Ac1 Rh2 Th1 (space group Pmmn) by r2SCAN -> total magnetic moment per atom 0.0 Bohr magnetons per atom
(112̄6) F6 Te1 surface (space group R3̄) by r2SCAN+rVV10 -> surface formation energy 0.1 J/m2
Mg1 O6 Sr1 Ta1 Y1 (space group P2₁) by r2SCAN -> bulk modulus 154 GPa
LiZnAlTeO6 (space group Pna21) by r2SCAN -> shear elastic modulus 44 GPa, Young's modulus of elasticity 120 GPa
RbBa2Sr2Ca2H5S4 (space group C2/m) by an estimate of Ce³⁺'s light (r2SCAN+U ΔSCF and a learned potential's force constants) -> estimated ΔE_Stokes(Ce³⁺) 0.36 eV, predicted full width at half maximum of each of the two Ce³⁺ emission sub-bands at 300 K 327 meV
Mg2Be4GaAl3N8 (space group P-3m1) by r2SCAN -> total magnetic moment per atom 0.0 Bohr magnetons per atom
Bi2 Nb2 O1 (space group I4/mmm) by r2SCAN+rVV10 -> mass density 8.75 g cm⁻³, E_compound − E_competing phases 181 meV atom⁻¹, crystal binding energy relative to isolated atoms 5.05 eV/atom, density of states at the Fermi energy 0.49 per eV per atom
Ni15 Ta4 W1 (space group I4/m) by r2SCAN -> V/N 12 Å^3/atom